First-principles data

Calculations on orthorhombic AgPbF₃ [Pnma, orthorhombic] (carriers: both) with HSE06 with spin-orbit coupling where it matters yield a m_e* of 0.72 mₑ.
With DFT-r2SCAN, we obtain for tetragonal TiV₃O [P4mm, tetragonal] a D_calc of 5.99 g/cm3, a crystal binding energy relative to isolated atoms of 5.44 eV atom⁻¹ and a DOS at the Fermi level of 0.826 per eV per atom.
With Meep, on r2SCAN with the gap of HSE06, we obtain for hexagonal LiBaSb [P6₃/mmc, hexagonal] (gap: HSE06, wavelength: 450, period: 123, width: 37, height: 185) a wire-grid extinction ratio (ER) at λ = 450 nm of 31.4 dB and a TM transmittance of the wire-grid polarizer at 450 nm of 64 %.
With DFT-r2SCAN, we obtain for orthorhombic Ba₃PbMn₃O₁₀ [Cmc2₁, orthorhombic] a total magnetic moment per atom of 0.0 μB/atom.
With r2SCAN+U, we obtain for triclinic Ag₅CuO₈ [P1̄, triclinic] a maximum on-site magnetic moment of 0.60 μ_B, a saturation magnetisation μ_0M_s of 0.00 T, an absolute spin polarisation at the Fermi level of 0.00 % and an energy change from FM to the most stable non-FM ordering of -6 meV per magnetic atom.
With DFT-r2SCAN, we obtain for hexagonal BaRe₃N₆ [P6̄2m, hexagonal] a D_calc of 9.17 g/cm3, an energy above the convex hull of competing phases of -73 meV per atom, a crystal binding energy relative to isolated atoms of 5.74 eV atom⁻¹ and a DOS at the Fermi level of 0.12 per eV per atom.
With r2SCAN+rVV10, we obtain for tetragonal TlLaIn₄I₈ [I4̄, tetragonal] an average volume per atom of 38 A^3/atom.
With DFT-r2SCAN, we obtain for cubic Hf₄Ni₃CuSn₄ [P4̄3m, cubic] a bulk resistivity at room temperature of 23 μΩ-cm.
Calculations on rhombohedral Sr₂BeAl [R3m, rhombohedral] with r2SCAN+rVV10 yield a D_calc of 2.63 g/cm3, an energy above the convex hull of competing phases of 161 meV per atom, a crystal binding energy relative to isolated atoms of 2.87 eV atom⁻¹ and a DOS at the Fermi level of 0.60 per eV per atom.
With DFT-r2SCAN, we obtain for monoclinic NiPt₇Si₈ [Pm, monoclinic] a shear modulus of 79 GPa and an elastic modulus (E) of 207 GPa.
With DFT-r2SCAN, we obtain for orthorhombic Ca₂GeSi [Amm2, orthorhombic] a D_calc of 3.12 g/cm3, an energy above the convex hull of competing phases of 6 meV per atom, a crystal binding energy relative to isolated atoms of 3.86 eV atom⁻¹ and a DOS at the Fermi level of 0.36 per eV per atom.
With PBEsol, with HSE06's band energies, we obtain for rhombohedral WSe₂ [R3m, rhombohedral] (carriers: electrons) a relative contribution of acoustic phonons to the resistivity for conduction electrons, to the nearest 5 per cent of 45 % and an n-type density-of-states effective mass from HSE06 bands of 0.89 mₑ.